Mo1 O6 Ti1 V2 in R3, No. 146 by LDA (remark: doubtful: it includes the strain energy of another functional's geometry) -> ΔHf -2.63 eV per atom